Simulation summary

amorphous Si3N4 with 4.3 F and 4.3 NH per nm², etch step (*N)2(*NH)SiF + HF(g) + H2O(g) → (*N)(*NH)SiF2 + *NH + H2O(g) (HF breaking the Si-N back bond (to *N), with H2O as the proton's relay), at the Si that starts bonded to F at 1.59, N at 1.69, N at 1.80 and N at 1.84 Å, whose 1.80 Å bond breaks, 1.16 nm² cell / rev-vdW-DF2//r2SCAN+rVV10 (remark: not checked against measurements; one patch of a glass that a learned potential made; one site of one small amorphous model; the surface is metastable, as it has a lower form) / co-adsorption energy of the two reactant molecules (negative if bound) -1.15 eV / rxn energy (sep. reactants → sep. products, best site found) -1.93 eV